Relaxed structures from a DFT study of these cases:
- a 2-atom Mg cluster on Si(111), with one CH3 on each top Si atom
- a single Mg adatom on Si(111), with one CH3 on each top Si atom
- a 3-atom Mg cluster on Si(111), with one CH3 on each top Si atom
- a 4-atom Mg cluster on Si(111), with one CH3 on each top Si atom
- a 5-atom Mg cluster on Si(111), with one CH3 on each top Si atom
- a 6-atom Mg cluster on Si(111), with one CH3 on each top Si atom

They can include metastable forms and reference structures, such as a clean host or a free molecule. Learned potentials proposed many of the starting structures, and made any amorphous part.

A slab (C9H36Mg6Si54), relaxed in r2SCAN+rVV10 with the first 27 atoms held:
105
Lattice="11.531 0 0 -5.7655 9.9861 0 0 0 29.4" pbc="T T F"
H 1.919 1.111 2
H 5.762 1.111 2
H 9.606 1.111 2
H -0.003 4.44 2
H 3.841 4.44 2
H 7.684 4.44 2
H -1.925 7.769 2
H 1.919 7.769 2
H 5.762 7.769 2
Si 1.919 1.111 3.496
Si 5.762 1.111 3.496
Si 9.606 1.111 3.496
Si -0.003 4.44 3.496
Si 3.841 4.44 3.496
Si 7.684 4.44 3.496
Si -1.925 7.769 3.496
Si 1.919 7.769 3.496
Si 5.762 7.769 3.496
Si 3.841 0.002 4.28
Si 7.684 0.002 4.28
Si 11.528 0.002 4.28
Si 1.919 3.33 4.28
Si 5.762 3.33 4.28
Si 9.606 3.33 4.28
Si -0.003 6.659 4.28
Si 3.841 6.659 4.28
Si 7.684 6.659 4.28
Si 3.838 0.002 6.634
Si 7.681 0.003 6.635
Si 11.524 0.002 6.634
Si 1.916 3.332 6.634
Si 5.761 3.333 6.634
Si 9.602 3.332 6.634
Si -0.007 6.662 6.634
Si 3.839 6.662 6.634
Si 7.681 6.661 6.633
Si -0.01 2.223 7.424
Si 3.836 2.223 7.424
Si 7.678 2.224 7.431
Si -1.931 5.553 7.429
Si 1.913 5.554 7.424
Si 5.758 5.553 7.43
Si -3.853 8.88 7.429
Si -0.008 8.881 7.431
Si 3.835 8.881 7.432
Si -0.014 2.225 9.777
Si 3.839 2.224 9.776
Si 7.679 2.227 9.786
Si -1.933 5.558 9.783
Si 1.913 5.561 9.777
Si 5.761 5.557 9.784
Si -3.854 8.88 9.784
Si -0.009 8.885 9.786
Si 3.834 8.884 9.788
Si 1.909 1.12 10.564
Si 5.755 1.118 10.585
Si 9.596 1.118 10.587
Si -0.01 4.447 10.565
Si 3.831 4.446 10.565
Si 7.677 4.446 10.585
Si -1.932 7.777 10.585
Si 1.909 7.777 10.587
Si 5.752 7.776 10.589
C 1.903 1.119 12.471
C 5.743 1.118 12.49
C 9.595 1.123 12.492
C -0.014 4.444 12.473
C 3.82 4.441 12.471
C 7.669 4.447 12.491
C -1.939 7.773 12.491
C 1.904 7.769 12.493
C 5.746 7.772 12.496
H 2.525 0.308 12.859
H 6.365 0.315 12.889
H 10.22 0.32 12.89
H 0.891 0.985 12.86
H 4.731 0.976 12.876
H 8.587 0.989 12.888
H 2.295 2.061 12.864
H 6.122 2.062 12.888
H 9.98 2.069 12.88
H 0.594 3.624 12.864
H 4.445 3.635 12.863
H 8.282 3.636 12.891
H -1.029 4.323 12.858
H 2.807 4.302 12.857
H 6.657 4.319 12.881
H 0.387 5.381 12.864
H 4.202 5.387 12.863
H 8.059 5.387 12.885
H -1.321 6.963 12.884
H 2.515 6.951 12.883
H 6.375 6.969 12.888
H -2.95 7.638 12.882
H 0.893 7.647 12.886
H 4.737 7.631 12.888
H -1.548 8.71 12.892
H 2.306 8.702 12.893
H 6.128 8.717 12.889
Mg 0.238 2.345 15.943
Mg 3.565 2.349 15.887
Mg 1.918 5.244 15.947
Mg -1.362 5.207 16.017
Mg 5.12 5.187 16
Mg -3.897 9.58 15.994

A slab (C9H36Mg6Si54), relaxed in r2SCAN+rVV10 with the first 27 atoms held:
105
Lattice="11.531 0 0 -5.7655 9.9861 0 0 0 29.4" pbc="T T F"
H 1.919 1.111 2
H 5.762 1.111 2
H 9.606 1.111 2
H -0.003 4.44 2
H 3.841 4.44 2
H 7.684 4.44 2
H -1.925 7.769 2
H 1.919 7.769 2
H 5.762 7.769 2
Si 1.919 1.111 3.496
Si 5.762 1.111 3.496
Si 9.606 1.111 3.496
Si -0.003 4.44 3.496
Si 3.841 4.44 3.496
Si 7.684 4.44 3.496
Si -1.925 7.769 3.496
Si 1.919 7.769 3.496
Si 5.762 7.769 3.496
Si 3.841 0.002 4.28
Si 7.684 0.002 4.28
Si 11.528 0.002 4.28
Si 1.919 3.33 4.28
Si 5.762 3.33 4.28
Si 9.606 3.33 4.28
Si -0.003 6.659 4.28
Si 3.841 6.659 4.28
Si 7.684 6.659 4.28
Si 3.837 0.003 6.634
Si 7.681 0.002 6.633
Si 11.525 0.003 6.634
Si 1.916 3.333 6.633
Si 5.758 3.333 6.633
Si 9.604 3.333 6.633
Si -0.005 6.66 6.633
Si 3.837 6.66 6.633
Si 7.681 6.661 6.634
Si -0.008 2.224 7.427
Si 3.834 2.224 7.427
Si 7.678 2.224 7.42
Si -1.93 5.554 7.428
Si 1.913 5.552 7.431
Si 5.756 5.553 7.427
Si -3.852 8.881 7.43
Si -0.01 8.88 7.428
Si 3.835 8.88 7.427
Si -0.006 2.23 9.781
Si 3.832 2.23 9.78
Si 7.679 2.227 9.771
Si -1.928 5.558 9.781
Si 1.913 5.556 9.785
Si 5.752 5.558 9.781
Si -3.853 8.885 9.784
Si -0.01 8.88 9.781
Si 3.833 8.881 9.781
Si 1.911 1.119 10.582
Si 5.754 1.118 10.563
Si 9.597 1.119 10.564
Si -0.011 4.448 10.585
Si 3.832 4.448 10.585
Si 7.675 4.447 10.564
Si -1.936 7.776 10.586
Si 1.909 7.775 10.584
Si 5.753 7.777 10.582
C 1.903 1.114 12.488
C 5.75 1.117 12.47
C 9.585 1.12 12.472
C -0.023 4.444 12.49
C 3.83 4.441 12.491
C 7.669 4.442 12.47
C -1.942 7.774 12.493
C 1.904 7.781 12.489
C 5.748 7.776 12.487
H 2.503 0.292 12.883
H 6.354 0.297 12.864
H 10.171 0.285 12.863
H 0.888 0.996 12.875
H 4.733 1.002 12.854
H 8.567 1.028 12.858
H 2.304 2.045 12.891
H 10.013 2.046 12.864
H 6.152 2.054 12.863
H 0.584 3.628 12.887
H 4.438 3.62 12.879
H 8.276 3.622 12.863
H -1.039 4.322 12.875
H 2.819 4.32 12.885
H 6.654 4.33 12.86
H 0.371 5.38 12.89
H 4.235 5.372 12.89
H 8.078 5.378 12.859
H -1.342 6.953 12.889
H 2.52 6.973 12.889
H 6.365 6.965 12.882
H 4.738 7.647 12.883
H -2.957 7.668 12.882
H 0.893 7.658 12.884
H -1.532 8.708 12.885
H 2.3 8.723 12.877
H 6.144 8.714 12.882
Mg 6.077 3.144 15.922
Mg 4.523 0.299 16
Mg 7.733 0.253 15.964
Mg 11.023 0.301 16.024
Mg 9.406 3.164 15.964
Mg 7.756 5.916 16.002

A slab (C9H36Mg6Si54), relaxed in r2SCAN+rVV10 with the first 27 atoms held:
105
Lattice="11.531 0 0 -5.7655 9.9861 0 0 0 29.4" pbc="T T F"
H 1.919 1.111 2
H 5.762 1.111 2
H 9.606 1.111 2
H -0.003 4.44 2
H 3.841 4.44 2
H 7.684 4.44 2
H -1.925 7.769 2
H 1.919 7.769 2
H 5.762 7.769 2
Si 1.919 1.111 3.496
Si 5.762 1.111 3.496
Si 9.606 1.111 3.496
Si -0.003 4.44 3.496
Si 3.841 4.44 3.496
Si 7.684 4.44 3.496
Si -1.925 7.769 3.496
Si 1.919 7.769 3.496
Si 5.762 7.769 3.496
Si 3.841 0.002 4.28
Si 7.684 0.002 4.28
Si 11.528 0.002 4.28
Si 1.919 3.33 4.28
Si 5.762 3.33 4.28
Si 9.606 3.33 4.28
Si -0.003 6.659 4.28
Si 3.841 6.659 4.28
Si 7.684 6.659 4.28
Si 3.838 0.003 6.633
Si 7.68 0.003 6.633
Si 11.525 0.004 6.634
Si 1.915 3.332 6.634
Si 5.759 3.33 6.633
Si 9.603 3.332 6.634
Si -0.006 6.661 6.633
Si 3.836 6.661 6.633
Si 7.683 6.662 6.633
Si -0.009 2.224 7.43
Si 3.834 2.222 7.427
Si 7.679 2.223 7.426
Si -1.93 5.553 7.428
Si 1.912 5.553 7.428
Si 5.757 5.552 7.42
Si -3.851 8.882 7.427
Si -0.009 8.88 7.431
Si 3.834 8.882 7.427
Si -0.01 2.228 9.784
Si 3.833 2.221 9.78
Si 7.677 2.223 9.78
Si -1.928 5.558 9.782
Si 1.91 5.559 9.782
Si 5.756 5.554 9.771
Si -3.85 8.885 9.781
Si -0.009 8.883 9.785
Si 3.831 8.885 9.78
Si 1.907 1.117 10.584
Si 5.753 1.117 10.581
Si 9.597 1.118 10.581
Si -0.011 4.447 10.584
Si 3.832 4.445 10.564
Si 7.675 4.446 10.564
Si -1.934 7.776 10.586
Si 1.91 7.776 10.586
Si 5.753 7.774 10.563
C 1.904 1.12 12.49
C 5.75 1.127 12.486
C 9.592 1.121 12.487
C -0.018 4.445 12.49
C 3.831 4.451 12.471
C 7.665 4.452 12.472
C -1.944 7.776 12.491
C 1.908 7.774 12.492
C 5.748 7.775 12.471
H 2.516 0.309 12.889
H 6.363 0.319 12.889
H 10.196 0.303 12.886
H 0.892 1.004 12.884
H 4.739 1.012 12.884
H 8.581 1.012 12.883
H 2.304 2.061 12.875
H 6.151 2.07 12.867
H 10.005 2.055 12.875
H 0.591 3.63 12.885
H 4.428 3.627 12.868
H 8.261 3.625 12.866
H -1.031 4.32 12.879
H 2.815 4.352 12.86
H 6.649 4.352 12.861
H 0.377 5.381 12.889
H 4.247 5.386 12.854
H 8.086 5.384 12.859
H -1.339 6.958 12.889
H 2.523 6.96 12.883
H 6.359 6.961 12.867
H 0.899 7.646 12.886
H -2.959 7.659 12.88
H 4.734 7.662 12.863
H -1.544 8.71 12.888
H 2.305 8.71 12.888
H 6.153 8.716 12.852
Mg 4.192 6.17 15.933
Mg 2.631 3.327 15.993
Mg 5.843 3.275 15.954
Mg 9.132 3.312 16.025
Mg 7.522 6.175 15.964
Mg 5.885 8.931 16

A slab (C9H36Mg6Si54), relaxed in r2SCAN+rVV10 with the first 27 atoms held:
105
Lattice="11.531 0 0 -5.7655 9.9861 0 0 0 29.4" pbc="T T F"
H 1.919 1.111 2
H 5.762 1.111 2
H 9.606 1.111 2
H -0.003 4.44 2
H 3.841 4.44 2
H 7.684 4.44 2
H -1.925 7.769 2
H 1.919 7.769 2
H 5.762 7.769 2
Si 1.919 1.111 3.496
Si 5.762 1.111 3.496
Si 9.606 1.111 3.496
Si -0.003 4.44 3.496
Si 3.841 4.44 3.496
Si 7.684 4.44 3.496
Si -1.925 7.769 3.496
Si 1.919 7.769 3.496
Si 5.762 7.769 3.496
Si 3.841 0.002 4.28
Si 7.684 0.002 4.28
Si 11.528 0.002 4.28
Si 1.919 3.33 4.28
Si 5.762 3.33 4.28
Si 9.606 3.33 4.28
Si -0.003 6.659 4.28
Si 3.841 6.659 4.28
Si 7.684 6.659 4.28
Si 3.838 0.004 6.633
Si 7.683 0.003 6.631
Si 11.524 0.004 6.633
Si 1.916 3.332 6.634
Si 5.759 3.331 6.633
Si 9.604 3.331 6.633
Si -0.005 6.661 6.633
Si 3.837 6.661 6.633
Si 7.681 6.661 6.633
Si -0.008 2.223 7.427
Si 3.835 2.224 7.427
Si 7.679 2.222 7.422
Si -1.929 5.552 7.42
Si 1.914 5.552 7.427
Si 5.756 5.552 7.421
Si -3.852 8.882 7.421
Si -0.006 8.882 7.421
Si 3.835 8.881 7.426
Si -0.007 2.225 9.781
Si 3.836 2.226 9.781
Si 7.68 2.223 9.774
Si -1.929 5.555 9.77
Si 1.916 5.556 9.781
Si 5.755 5.553 9.773
Si -3.852 8.887 9.772
Si -0.004 8.886 9.773
Si 3.833 8.885 9.78
Si 1.912 1.117 10.579
Si 5.756 1.117 10.575
Si 9.598 1.119 10.578
Si -0.011 4.447 10.569
Si 3.835 4.446 10.579
Si 7.676 4.444 10.56
Si -1.929 7.778 10.555
Si 1.911 7.775 10.578
Si 5.756 7.775 10.562
C 1.903 1.109 12.487
C 5.747 1.112 12.483
C 9.586 1.115 12.485
C -0.031 4.447 12.478
C 3.828 4.442 12.486
C 7.664 4.437 12.463
C -1.931 7.776 12.458
C 1.902 7.774 12.485
C 5.758 7.765 12.471
H -1.054 4.34 12.847
H 6.364 6.935 12.844
H -1.322 6.958 12.849
H 2.499 0.283 12.881
H 6.339 0.283 12.876
H 10.184 0.292 12.878
H 0.887 1.002 12.871
H 4.73 1.008 12.867
H 8.57 1.007 12.87
H 2.315 2.038 12.883
H 6.163 2.041 12.879
H 9.995 2.047 12.881
H 0.56 3.623 12.881
H 4.426 3.618 12.88
H 8.258 3.611 12.862
H 2.812 4.333 12.871
H 6.65 4.335 12.854
H 0.376 5.38 12.873
H 4.239 5.372 12.882
H 8.078 5.366 12.863
H 2.494 6.945 12.878
H -2.941 7.65 12.853
H 0.886 7.675 12.874
H 4.747 7.651 12.868
H -1.531 8.709 12.862
H 2.321 8.702 12.878
H 6.175 8.694 12.866
Mg -1.869 5.555 15.849
Mg 7.186 7.063 15.892
Mg 5.561 1.323 16.482
Mg 7.05 3.989 16.605
Mg -1.716 8.666 16.608
Mg -3.085 6.297 18.373

A slab (C9H36Mg6Si54), relaxed in r2SCAN+rVV10 with the first 27 atoms held:
105
Lattice="11.531 0 0 -5.7655 9.9861 0 0 0 29.4" pbc="T T F"
H 1.919 1.111 2
H 5.762 1.111 2
H 9.606 1.111 2
H -0.003 4.44 2
H 3.841 4.44 2
H 7.684 4.44 2
H -1.925 7.769 2
H 1.919 7.769 2
H 5.762 7.769 2
Si 1.919 1.111 3.496
Si 5.762 1.111 3.496
Si 9.606 1.111 3.496
Si -0.003 4.44 3.496
Si 3.841 4.44 3.496
Si 7.684 4.44 3.496
Si -1.925 7.769 3.496
Si 1.919 7.769 3.496
Si 5.762 7.769 3.496
Si 3.841 0.002 4.28
Si 7.684 0.002 4.28
Si 11.528 0.002 4.28
Si 1.919 3.33 4.28
Si 5.762 3.33 4.28
Si 9.606 3.33 4.28
Si -0.003 6.659 4.28
Si 3.841 6.659 4.28
Si 7.684 6.659 4.28
Si 3.837 0.002 6.633
Si 7.681 0.002 6.633
Si 11.525 0.003 6.634
Si 1.915 3.332 6.633
Si 5.759 3.332 6.632
Si 9.604 3.332 6.633
Si -0.005 6.66 6.631
Si 3.837 6.661 6.633
Si 7.682 6.661 6.633
Si -0.008 2.224 7.426
Si 3.834 2.223 7.421
Si 7.68 2.223 7.419
Si -1.928 5.553 7.421
Si 1.914 5.552 7.426
Si 5.756 5.553 7.42
Si -3.852 8.881 7.426
Si -0.008 8.879 7.421
Si 3.836 8.88 7.426
Si -0.005 2.227 9.78
Si 3.834 2.225 9.773
Si 7.679 2.226 9.77
Si -1.926 5.557 9.773
Si 1.912 5.556 9.78
Si 5.757 5.558 9.772
Si -3.852 8.883 9.781
Si -0.008 8.88 9.774
Si 3.836 8.881 9.78
Si 1.913 1.117 10.578
Si 5.755 1.114 10.558
Si 9.599 1.118 10.565
Si -0.011 4.446 10.578
Si 3.834 4.446 10.565
Si 7.679 4.449 10.555
Si -1.932 7.774 10.574
Si 1.911 7.776 10.578
Si 5.756 7.774 10.578
C 1.907 1.113 12.485
C 5.743 1.105 12.462
C 9.578 1.119 12.474
C -0.022 4.444 12.485
C 3.835 4.434 12.474
C 7.672 4.448 12.458
C -1.941 7.766 12.482
C 1.898 7.772 12.485
C 5.744 7.768 12.485
H 8.555 1.001 12.841
H 4.433 3.599 12.848
H 6.66 4.32 12.847
H 2.502 0.286 12.879
H 6.339 0.281 12.859
H 10.178 0.302 12.88
H 0.891 1.009 12.871
H 4.729 0.999 12.853
H 2.322 2.042 12.881
H 6.156 2.034 12.863
H 9.973 2.058 12.867
H 0.57 3.615 12.878
H 8.28 3.631 12.853
H -1.038 4.346 12.873
H 2.823 4.327 12.869
H 0.397 5.372 12.88
H 4.258 5.359 12.872
H 8.068 5.382 12.862
H -1.35 6.935 12.872
H 2.492 6.944 12.878
H 6.34 6.944 12.881
H -2.959 7.661 12.865
H 0.881 7.669 12.869
H 4.727 7.661 12.867
H -1.525 8.693 12.882
H 2.312 8.7 12.882
H 6.154 8.699 12.881
Mg 7.973 2.1 15.844
Mg 5.432 3.483 15.903
Mg -1.98 7.771 16.476
Mg 5.347 0.411 16.614
Mg 8.021 5.139 16.616
Mg 6.718 2.769 18.375

A slab (C9H36Mg6Si54), relaxed in r2SCAN+rVV10 with the first 27 atoms held:
105
Lattice="11.531 0 0 -5.7655 9.9861 0 0 0 29.4" pbc="T T F"
H 1.919 1.111 2
H 5.762 1.111 2
H 9.606 1.111 2
H -0.003 4.44 2
H 3.841 4.44 2
H 7.684 4.44 2
H -1.925 7.769 2
H 1.919 7.769 2
H 5.762 7.769 2
Si 1.919 1.111 3.496
Si 5.762 1.111 3.496
Si 9.606 1.111 3.496
Si -0.003 4.44 3.496
Si 3.841 4.44 3.496
Si 7.684 4.44 3.496
Si -1.925 7.769 3.496
Si 1.919 7.769 3.496
Si 5.762 7.769 3.496
Si 3.841 0.002 4.28
Si 7.684 0.002 4.28
Si 11.528 0.002 4.28
Si 1.919 3.33 4.28
Si 5.762 3.33 4.28
Si 9.606 3.33 4.28
Si -0.003 6.659 4.28
Si 3.841 6.659 4.28
Si 7.684 6.659 4.28
Si 3.838 0.001 6.631
Si 7.68 0.002 6.633
Si 11.525 0.003 6.633
Si 1.915 3.33 6.633
Si 5.76 3.33 6.632
Si 9.603 3.331 6.634
Si -0.008 6.661 6.632
Si 3.837 6.66 6.632
Si 7.682 6.66 6.632
Si -0.009 2.223 7.426
Si 3.835 2.22 7.42
Si 7.679 2.222 7.426
Si -1.929 5.552 7.426
Si 1.912 5.551 7.42
Si 5.758 5.552 7.419
Si -3.851 8.88 7.422
Si -0.009 8.88 7.426
Si 3.835 8.881 7.422
Si -0.009 2.225 9.78
Si 3.835 2.22 9.771
Si 7.679 2.223 9.78
Si -1.927 5.555 9.781
Si 1.911 5.553 9.77
Si 5.758 5.554 9.769
Si -3.85 8.883 9.775
Si -0.01 8.883 9.781
Si 3.836 8.884 9.774
Si 1.911 1.115 10.573
Si 5.754 1.117 10.578
Si 9.599 1.115 10.579
Si -0.009 4.444 10.578
Si 3.831 4.441 10.551
Si 7.677 4.445 10.566
Si -1.934 7.774 10.579
Si 1.912 7.773 10.566
Si 5.756 7.774 10.563
C 1.903 1.108 12.482
C 5.741 1.116 12.485
C 9.589 1.109 12.486
C -0.015 4.44 12.485
C 3.821 4.433 12.454
C 7.654 4.442 12.474
C -1.943 7.771 12.486
C 1.912 7.76 12.474
C 5.749 7.774 12.467
H 2.808 4.33 12.848
H 6.63 4.331 12.839
H 2.518 6.93 12.847
H 2.498 0.279 12.87
H 6.337 0.29 12.879
H 10.184 0.283 12.88
H 0.886 0.998 12.864
H 4.725 1.012 12.871
H 8.573 1.004 12.87
H 2.315 2.036 12.882
H 6.154 2.046 12.88
H 10.003 2.039 12.881
H 0.585 3.617 12.879
H 4.416 3.608 12.852
H 8.247 3.619 12.877
H -1.03 4.331 12.872
H 0.396 5.371 12.88
H 4.237 5.362 12.852
H 8.055 5.376 12.874
H -1.349 6.943 12.879
H 6.352 6.954 12.864
H 0.901 7.643 12.868
H -2.959 7.67 12.875
H 4.737 7.654 12.858
H -1.526 8.7 12.88
H 2.328 8.687 12.875
H 6.152 8.707 12.867
Mg 5.845 5.076 15.854
Mg 3.349 6.568 15.928
Mg 1.771 0.799 16.465
Mg 3.26 3.464 16.613
Mg 6.01 8.156 16.582
Mg 4.671 5.81 18.396

A slab (C9H36Mg6Si54), relaxed in r2SCAN+rVV10 with the first 27 atoms held:
105
Lattice="11.531 0 0 -5.7655 9.9861 0 0 0 29.4" pbc="T T F"
H 1.919 1.111 2
H 5.762 1.111 2
H 9.606 1.111 2
H -0.003 4.44 2
H 3.841 4.44 2
H 7.684 4.44 2
H -1.925 7.769 2
H 1.919 7.769 2
H 5.762 7.769 2
Si 1.919 1.111 3.496
Si 5.762 1.111 3.496
Si 9.606 1.111 3.496
Si -0.003 4.44 3.496
Si 3.841 4.44 3.496
Si 7.684 4.44 3.496
Si -1.925 7.769 3.496
Si 1.919 7.769 3.496
Si 5.762 7.769 3.496
Si 3.841 0.002 4.28
Si 7.684 0.002 4.28
Si 11.528 0.002 4.28
Si 1.919 3.33 4.28
Si 5.762 3.33 4.28
Si 9.606 3.33 4.28
Si -0.003 6.659 4.28
Si 3.841 6.659 4.28
Si 7.684 6.659 4.28
Si 3.842 -0.001 6.626
Si 7.685 0.001 6.627
Si 11.529 0 6.626
Si 1.92 3.33 6.625
Si 5.765 3.33 6.626
Si 9.606 3.33 6.626
Si -0.003 6.66 6.626
Si 3.843 6.66 6.626
Si 7.685 6.658 6.625
Si -0.003 2.219 7.405
Si 3.843 2.219 7.405
Si 7.686 2.22 7.413
Si -1.924 5.549 7.41
Si 5.765 5.549 7.41
Si 1.92 5.55 7.405
Si -3.845 8.876 7.41
Si -0.001 8.878 7.413
Si 3.842 8.877 7.413
Si -0.004 2.217 9.751
Si 3.847 2.216 9.751
Si 7.688 2.219 9.761
Si 5.769 5.549 9.758
Si -1.925 5.55 9.758
Si 1.922 5.552 9.751
Si -3.845 8.873 9.758
Si 0 8.877 9.761
Si 3.843 8.876 9.761
Si 1.921 1.111 10.53
Si 0.002 4.438 10.53
Si 3.843 4.436 10.53
Si 5.767 1.109 10.552
Si 9.609 1.108 10.551
Si 7.689 4.437 10.552
Si -1.921 7.768 10.552
Si 1.922 7.767 10.552
Si 5.764 7.766 10.552
C 1.921 1.114 12.437
C 0.004 4.438 12.437
C 3.839 4.435 12.437
C 5.76 1.113 12.457
C 9.615 1.115 12.457
C 7.689 4.441 12.459
C -1.924 7.768 12.459
C 1.923 7.761 12.457
C 5.766 7.764 12.458
H 2.544 0.304 12.825
H 0.91 0.98 12.827
H 4.747 0.983 12.845
H 2.314 2.056 12.828
H 10.011 2.057 12.844
H 0.618 3.622 12.828
H 4.463 3.627 12.828
H -1.01 4.311 12.824
H 2.827 4.299 12.826
H 0.401 5.378 12.827
H 4.225 5.38 12.826
H 8.088 5.379 12.85
H 2.532 6.941 12.846
H 6.385 6.954 12.85
H -2.936 7.641 12.85
H 6.373 0.302 12.857
H 10.232 0.306 12.854
H 8.607 0.991 12.856
H 6.15 2.052 12.853
H 8.298 3.627 12.857
H 6.677 4.32 12.852
H -1.311 6.953 12.853
H 0.912 7.641 12.853
H 4.757 7.636 12.855
H -1.525 8.703 12.857
H 2.329 8.692 12.856
H 6.159 8.704 12.852
Mg 3.597 2.347 15.906
Mg 0.23 2.354 15.892
Mg 1.92 5.267 15.894
Mg 5.098 5.14 15.965
Mg -1.244 5.157 15.963
Mg -3.851 9.644 15.964

A slab (C9H36Mg6Si54), relaxed in r2SCAN+rVV10 with the first 27 atoms held:
105
Lattice="11.531 0 0 -5.7655 9.9861 0 0 0 29.4" pbc="T T F"
H 1.919 1.111 2
H 5.762 1.111 2
H 9.606 1.111 2
H -0.003 4.44 2
H 3.841 4.44 2
H 7.684 4.44 2
H -1.925 7.769 2
H 1.919 7.769 2
H 5.762 7.769 2
Si 1.919 1.111 3.496
Si 5.762 1.111 3.496
Si 9.606 1.111 3.496
Si -0.003 4.44 3.496
Si 3.841 4.44 3.496
Si 7.684 4.44 3.496
Si -1.925 7.769 3.496
Si 1.919 7.769 3.496
Si 5.762 7.769 3.496
Si 3.841 0.002 4.28
Si 7.684 0.002 4.28
Si 11.528 0.002 4.28
Si 1.919 3.33 4.28
Si 5.762 3.33 4.28
Si 9.606 3.33 4.28
Si -0.003 6.659 4.28
Si 3.841 6.659 4.28
Si 7.684 6.659 4.28
Si -0.001 0.001 6.626
Si 3.842 0.001 6.626
Si 7.686 -0.001 6.625
Si -1.922 3.33 6.625
Si 1.92 3.331 6.626
Si 5.762 3.331 6.625
Si -3.845 6.659 6.626
Si -0.001 6.658 6.626
Si 3.841 6.658 6.626
Si 0 2.22 7.409
Si 3.841 2.22 7.409
Si 7.686 2.22 7.401
Si -1.922 5.549 7.409
Si 1.921 5.548 7.413
Si 5.763 5.549 7.41
Si -3.845 8.877 7.411
Si -0.002 8.876 7.409
Si 3.843 8.876 7.409
Si 7.688 2.218 9.745
Si 0.004 2.22 9.756
Si 3.842 2.221 9.757
Si -1.918 5.548 9.756
Si 1.923 5.547 9.762
Si 5.763 5.549 9.757
Si -3.843 8.876 9.759
Si 0 8.872 9.756
Si 3.843 8.873 9.756
Si 5.767 1.108 10.531
Si 9.61 1.109 10.531
Si 7.688 4.437 10.531
Si -1.922 7.765 10.55
Si 1.924 1.108 10.55
Si 0.002 4.437 10.551
Si 3.845 4.438 10.553
Si 1.922 7.766 10.551
Si 5.766 7.767 10.55
C 5.77 1.113 12.438
C 9.604 1.114 12.438
C 7.688 4.434 12.439
C 1.922 1.108 12.457
C -0.006 4.436 12.457
C 3.85 4.434 12.458
C -1.922 7.767 12.456
C 1.924 7.776 12.457
C 5.767 7.77 12.457
H 6.369 0.287 12.832
H 10.19 0.278 12.828
H 0.908 0.995 12.847
H 4.754 1.007 12.824
H 8.586 1.02 12.826
H 6.182 2.047 12.828
H 10.033 2.04 12.829
H 4.454 3.611 12.846
H 8.289 3.609 12.83
H -1.021 4.321 12.842
H 6.673 4.33 12.83
H 8.105 5.367 12.825
H -2.936 7.663 12.848
H -1.51 8.7 12.848
H 2.33 8.714 12.842
H 6.174 8.706 12.847
H 2.522 0.283 12.85
H 2.33 2.039 12.856
H 0.595 3.616 12.855
H 2.84 4.319 12.856
H 0.396 5.369 12.856
H 4.262 5.364 12.855
H -1.323 6.946 12.855
H 2.533 6.963 12.857
H 6.377 6.954 12.851
H 0.913 7.663 12.854
H 4.757 7.652 12.854
Mg 7.752 0.246 15.927
Mg 6.059 3.159 15.948
Mg 9.427 3.167 15.927
Mg 4.577 0.361 15.986
Mg 10.906 0.377 15.981
Mg 7.726 5.85 15.986

A slab (C9H36Mg6Si54), relaxed in r2SCAN+rVV10 with the first 27 atoms held:
105
Lattice="11.531 0 0 -5.7655 9.9861 0 0 0 29.4" pbc="T T F"
H 1.919 1.111 2
H 5.762 1.111 2
H 9.606 1.111 2
H -0.003 4.44 2
H 3.841 4.44 2
H 7.684 4.44 2
H -1.925 7.769 2
H 1.919 7.769 2
H 5.762 7.769 2
Si 1.919 1.111 3.496
Si 5.762 1.111 3.496
Si 9.606 1.111 3.496
Si -0.003 4.44 3.496
Si 3.841 4.44 3.496
Si 7.684 4.44 3.496
Si -1.925 7.769 3.496
Si 1.919 7.769 3.496
Si 5.762 7.769 3.496
Si 3.841 0.002 4.28
Si 7.684 0.002 4.28
Si 11.528 0.002 4.28
Si 1.919 3.33 4.28
Si 5.762 3.33 4.28
Si 9.606 3.33 4.28
Si -0.003 6.659 4.28
Si 3.841 6.659 4.28
Si 7.684 6.659 4.28
Si 3.841 0.001 6.629
Si 7.684 0.002 6.629
Si 11.527 0 6.627
Si 1.919 3.33 6.627
Si 5.763 3.331 6.628
Si 9.604 3.33 6.627
Si -0.004 6.66 6.628
Si 3.843 6.659 6.627
Si 7.683 6.659 6.626
Si -0.004 2.219 7.402
Si 3.842 2.221 7.408
Si 7.684 2.22 7.413
Si 5.763 5.549 7.413
Si -1.927 5.551 7.406
Si 1.921 5.551 7.405
Si -3.847 8.877 7.408
Si -0.003 8.879 7.413
Si 3.84 8.877 7.412
Si -0.004 2.219 9.748
Si 3.847 2.223 9.757
Si 7.683 2.222 9.764
Si 5.764 5.55 9.764
Si -1.932 5.554 9.754
Si 1.922 5.553 9.752
Si -3.846 8.874 9.757
Si -0.003 8.88 9.765
Si 3.841 8.876 9.763
Si 1.923 1.111 10.526
Si 9.607 1.111 10.544
Si -0.005 4.443 10.517
Si 3.84 4.441 10.546
Si 5.764 1.112 10.556
Si 7.686 4.44 10.555
Si -1.924 7.769 10.553
Si 1.918 7.768 10.552
Si 5.764 7.769 10.553
C 1.911 1.11 12.434
C 0.001 4.438 12.422
C 5.758 1.117 12.462
C 9.611 1.114 12.452
C 3.839 4.439 12.454
C 7.69 4.439 12.462
C -1.93 7.766 12.459
C 1.915 7.759 12.458
C 5.762 7.766 12.46
H 2.511 0.295 12.845
H 10.221 0.298 12.846
H 0.888 0.986 12.8
H 2.307 2.048 12.832
H 10.012 2.055 12.836
H 0.633 3.628 12.795
H 4.435 3.612 12.845
H -1.004 4.299 12.827
H 2.825 4.334 12.847
H 0.398 5.373 12.823
H 4.255 5.368 12.848
H 2.52 6.938 12.848
H 0.902 7.642 12.847
H -2.944 7.656 12.848
H 4.747 7.659 12.848
H 6.358 0.297 12.86
H 4.744 1.007 12.852
H 8.601 0.999 12.851
H 6.165 2.051 12.854
H 8.285 3.611 12.854
H 6.677 4.335 12.856
H 8.11 5.367 12.856
H -1.332 6.942 12.855
H 6.359 6.942 12.852
H -1.519 8.696 12.856
H 2.319 8.692 12.856
H 6.175 8.696 12.856
Mg 0.435 2.334 15.455
Mg 0.318 5.432 16.283
Mg 3.238 3.501 16.359
Mg 9.353 3.603 16.689
Mg 2.548 0.517 16.91
Mg 0.824 3.012 18.252
